Computed values

Si: the Si(001) surface with 2 F and 1 O added, structure b1114a / PBEsol / energy relative to the starting structure: -2.53 eV